Compound	Symmetry	System	Method	Remark	Result
MgO	Fm-3m	F on O's site next to Ti on Mg's site, in its lowest form at each charge	HSE06	the supercell may bias an open shell's anisotropy; not checked against measurements	lowest principal value of the elastic dipole (positive if it expands the crystal) (charge 0) 4.3 eV; middle principal value of the elastic dipole (positive if it expands the crystal) (charge 0) 8.8 eV; highest principal value of the elastic dipole (positive if it expands the crystal) (charge 0) 12.7 eV
β-Ga2O3	C2/m	Li on Ga's site next to Si on Ga's site, in its lowest form at each charge	HSE06	the supercell may bias an open shell's anisotropy; not checked against measurements	lowest principal value of the elastic dipole (positive if it expands the crystal) (charge +1, Fermi level at the valence band top) -6.5 eV; middle principal value of the elastic dipole (positive if it expands the crystal) (charge +1, Fermi level at the valence band top) -2.1 eV; highest principal value of the elastic dipole (positive if it expands the crystal) (charge +1, Fermi level at the valence band top) -0.2 eV
hexagonal La2O3	P-3m1	hafnium–yttrium defect pair (Hf_La–Y_La), in its lowest form at each charge	DD-r2SCAN	not checked against measurements	lowest principal value of the elastic dipole (positive if it expands the crystal) (charge -1, Fermi level at the valence band top) -9.2 eV; middle principal value of the elastic dipole (positive if it expands the crystal) (charge -1, Fermi level at the valence band top) -2.8 eV; highest principal value of the elastic dipole (positive if it expands the crystal) (charge -1, Fermi level at the valence band top) 0.3 eV
baddeleyite-type HfO2	-	titanium–lithium defect pair (Ti_Hf–Li_i), in its lowest form at each charge	DD-r2SCAN	the supercell may bias an open shell's anisotropy; not checked against measurements	lowest principal value of the elastic dipole (positive if it expands the crystal) (charge -1, Fermi level at the valence band top) -0.3 eV; middle principal value of the elastic dipole (positive if it expands the crystal) (charge -1, Fermi level at the valence band top) 1.6 eV; highest principal value of the elastic dipole (positive if it expands the crystal) (charge -1, Fermi level at the valence band top) 11.5 eV